DFT results

According to SevenNet-l3i5 (machine-learned potential), ZnNbF6 [P312] has a lowest optical phonon at the zone centre (negative if imaginary) of 86.83 cm⁻¹.
At the PBEsol level, KCuO [I4/mmm, No. 139] ((001)-plane biaxial strain: -1.5%) (remark: without LO-TO splitting) shows a highest zone-center phonon of 620 cm-1.
According to vdW-DF3-opt1, NiCuAl2 [I-4m2, No. 119] has a volume of 12.4 Å³/atom.
According to HSE06+D3(BJ), Zr2SSeTe2 [P3m1, No. 156] (constrained to the Mo2SSeTe2 lattice) has a calculated band gap of 0.00 eV.
According to HSE06, CaScZn4 [Pmmm, No. 47] ((001)-plane biaxial strain: +1%) (remark: without LO-TO splitting) has a highest zone-center phonon of 218 cm-1.
According to PET-OMAD-S (machine-learned potential), CaRhGa3 [I4mm] has a shear modulus (Hill average) of 22.63 GPa, a Young's modulus (Hill average) of 61.45 GPa, an elastic constant C11 of 90.34 GPa, an elastic constant C12 of 49.01 GPa, an elastic constant C13 of 66.98 GPa and an elastic constant C33 of 123.1 GPa.
According to HISS, Ba3Mn2O8 [R-3m, No. 166] has a largest spin moment on one atom of 1.647 μB.
At the PET-MAD-S 1.6 (machine-learned potential) level, Mg2SSe [P-4m2, No. 115] (uniaxial strain ∥ [001]: +2.4%, transverse dimensions constant) shows an energy relative to the unstrained cell of 2.909 meV/atom and a uniaxial stress, positive in tension of 1.569 GPa.
At the PET-OMAD-S (machine-learned potential) level, In2AlBAs4 [Amm2, No. 38] (remark: without LO-TO splitting) shows a highest zone-center phonon of 531 cm-1.
According to HISS, Ca4ZnO5 [I4] (+5.4% shear strain between [001] and [110]) has a calculated smallest direct gap of 5.872 eV, an energy relative to the unstrained cell of 9.361 meV/atom and a shear stress of 4.296 GPa.
According to SevenNet-0 (machine-learned potential), LaY2HfO [P4/mmm] (remark: doubtful: it relaxed to a cell whose proportions differ from the given one's by over 8%) has a volume of 25.1 Å³/atom.
According to MACE-MPA-0 (machine-learned potential), CaMg5As4 [P-3m1] (-3% biaxial strain in the (10-10) plane) (remark: without LO-TO splitting) has a highest zone-center phonon of 274 cm-1.
At the r2SCAN+D3(BJ) level, I2Br [C2, No. 5] (under uniaxial strain of +2% in the [010] direction) (remark: without LO-TO splitting) shows a highest zone-center phonon of 167 cm-1.
According to PBEsol, LuTeCl [P4/nmm, No. 129] has a formation energy of -1.66 eV/atom.
At the LAK level, YLuCo4Ge4 [Cmmm, No. 65] shows a density of states within about 0.4 eV of the Fermi level of 0.477 states/eV per atom.
At the LDA+U level, NaFeO3 [R-3, No. 148] shows a largest spin moment on one atom of 2.712 μB.
At the PBEsol level, Rb2Li2SeTe [P4mm, No. 99] shows a static dielectric constant of 8.8.
According to PBEsol, Ba5Mg [P-62m, No. 189] has a density of 4.007 g/cm³, a mean distance to the nearest neighbour of 4.007 Å, a lattice constant a of 7.169 Å, a lattice constant c of 6.619 Å and a mean distance from the Ba site to its 12 nearest neighbours of 4.119 Å.
At the r2SCAN level, V2MoO8 [Cmm2, No. 35] (under uniaxial strain of +2% in the [001] direction) shows a calculated smallest direct gap of 1.774 eV.
According to r2SCAN, Sc3Se [Cmcm] has an elastic Debye temperature of 384.8 K.
According to LDA, In3GaP3As [Cm, No. 8] ((001)-plane biaxial strain: +2.4%) has an energy relative to the unstrained cell of 9.906 meV/atom and a mean in-plane stress, positive in tension of 2.669 GPa.
At the HSE06 level, ZrTi2CuIn2 [I4/mmm, No. 139] shows a density of states within about 0.4 eV of the Fermi level of 0.620 states/eV per atom.
According to PBEsol, ZnCd3SSe2Te [P1, No. 1] has a longitudinal speed of sound in a polycrystal of 3.746 km/s, a transverse speed of sound in a polycrystal of 1.799 km/s and an elastic Debye temperature of 200.6 K.
At the MACE-MPA-0 (machine-learned potential) level, In3SbSe2 [I4/mmm, No. 139] (under uniaxial strain of +0.8% in the [110] direction) (remark: without LO-TO splitting) shows a highest zone-center phonon of 128 cm-1.
According to r2SCAN, NaCd2InSe3S [Cm, No. 8] (constrained to the NaCd2GaSe3S lattice) (remark: without LO-TO splitting) has a highest zone-center phonon of 328 cm-1.
At the MACE-MPA-0 (machine-learned potential) level, YNiCdSi2 [I-4m2, No. 119] shows an elastic constant C44 of 56.89 GPa, a Poisson's ratio (Hill average) of 0.279, a longitudinal speed of sound in a polycrystal of 5.403 km/s, a transverse speed of sound in a polycrystal of 2.993 km/s and an elastic Debye temperature of 381.4 K.
At the PBEsol level, NaLi2KI4 [I-42m, No. 121] shows an electron effective mass of 0.36 m_e.
According to WC, BeZnS2 [P-4m2, No. 115] (pressurized to 1.5 GPa) has a calculated smallest direct gap of 3.033 eV.
At the SevenNet-l3i5 (machine-learned potential) level, LaTiNi2Zn [I-4m2, No. 119] shows an elastic constant C44 of 19.91 GPa, a Poisson's ratio (Hill average) of 0.416, a longitudinal speed of sound in a polycrystal of 4.422 km/s, a transverse speed of sound in a polycrystal of 1.675 km/s and an elastic Debye temperature of 217.6 K.
According to PET-OMat-S+D3(BJ) (machine-learned potential), anduoite (RuAs2) (under uniaxial strain of +3% in the [001] direction) has an energy relative to the unstrained cell of 9.120 meV/atom and a uniaxial stress, positive in tension of 5.634 GPa.
At the r2SCAN+D3(BJ) level, V4ZrS5Se5 [P3m1, No. 156] shows a density of states within about 0.4 eV of the Fermi level of 0.525 states/eV per atom, a spin polarisation near the Fermi level of 80.62 % and a largest spin moment on one atom of 1.270 μB.
At the LDA level, Ru2GaAl [P4/mmm] (remark: without LO-TO splitting) shows a highest zone-center phonon of 333 cm-1.